Computed values

At the r2SCAN on r2SCAN+rVV10 geometries level, a free-standing (001) film of 6 cation layers cut from monoclinic (P21/c) HfO2 (2×1 cell, bare, doped with 1 Ti for Hf per 53 Å² cell, dopants in the outermost cation layer) (remark: the same calculation in r2SCAN+rVV10 missed its lab check; includes a lasting rearrangement of the host) shows an energy change on moving Ti from the slab centre to this site (negative if favourable) of -0.865 eV per Ti.